{"compound": "KNbO3 perovskite", "system": "relaxed to zero stress, R3m symmetry", "method": "r2SCAN+rVV10", "remark": "not checked against measurements; one mode may be slightly unstable", "mean bond distance around K [Å]": 2.828, "shortest K bond length [Å]": 2.755, "effective coordination number (ECoN) of K": 11.8, "maximum displacement d_max of K from its ideal site [Å]": 0.10, "mean bond distance around Nb [Å]": 1.969, "shortest Nb bond length [Å]": 1.898}